DFT results

CsHgPd2F8 (space group P-1, triclinic)
functional: r²SCAN
average spin moment per Pd atom including induced moments: 0.50 Bohr magnetons

PrAuAl (space group Pnma, orthorhombic)
functional: r²SCAN
B_0: 84 GPa

Ni2Rh2Zn (space group C2/m, monoclinic)
functional: r²SCAN
avg. Im ε_inter for λ from 800 to 2500 nm: 64

NaAgCoBr4 (space group I-4, tetragonal)
functional: r2SCAN+U+rVV10 shifted to the HSE06 gap
ordinary refractive index at 589 nm: 1.88
refractive index at 589 nm for light polarized along c: 1.79

ScPdAu (space group Cmcm, orthorhombic)
functional: r²SCAN
enthalpy of formation: -0.81 eV per atom

Hf3Ni12Ga (space group P4/mmm, tetragonal)
functional: r²SCAN
density of states at the Fermi level with spin-orbit coupling: 0.34 per eV per atom

Cu2TiGa (space group Fm-3m, cubic)
functional: r²SCAN
shear modulus: 52.5 GPa
Young's modulus (Y): 141 GPa
Poisson coefficient: 0.34
crystal density: 7.67 g/cm^3
bulk modulus of elasticity: 151 GPa
universal anisotropy: 4.3

K3Mn2USe6 (space group C2/m, monoclinic)
functional: r2SCAN+rVV10
net magnetization: 0.41 T

RuRh (space group P-6m2)
functional: r²SCAN
wavelength at the reflectance minimum: 440 nm
reflectance at the dip minimum: 71 %

CaBiVO5 (space group P-1, triclinic)
functional: r²SCAN
theoretical slope of the minimum direct gap vs. ln(V/V_0): 5.41 eV
bulk modulus of elasticity: 47.9 GPa

Ce2Rh2Tl (space group P4/mbm, tetragonal)
functional: r²SCAN
5d-projected electron count per Ce site in the occupied bands: 2.3
DOS-weighted average of E − E_F over occupied Ce 5d states: -2.45 eV
4f-projected electron count per Ce site in the occupied bands: 1.1
DOS-weighted average of E − E_F over occupied Ce 4f states: -0.97 eV
4d-projected electron count per Rh site in the occupied bands: 8.3
DOS-weighted average of E − E_F over occupied Rh 4d states: -2.57 eV

BaPt4Ga2 (space group P42/mnm)
functional: r²SCAN
density of states at the Fermi level with spin-orbit coupling: 0.48 per eV per atom

MoFe3 (space group Fm-3m, cubic)
functional: r²SCAN
density of states at the Fermi energy: 0.59 per eV per atom

ordered La2Br2.5Cl0.5 (space group C2/m, monoclinic)
functional: r2SCAN+rVV10
ε_1 at 633 nm: -0.98
imaginary part of the dielectric constant at a wavelength of 633 nm: 6.3

Cu6InGe (space group Pmm2, orthorhombic)
functional: r²SCAN
absolute value of the nuclear quadrupole coupling constant of germanium: 13.5 MHz
highest NQR transition frequency for Ge: 2.13 MHz

Er7Au2Te2 (space group C2/m, monoclinic)
functional: r²SCAN
5p-projected electron count per Te site in the occupied bands: 4.5
DOS-weighted average of E − E_F over occupied Te 5p states: -4.32 eV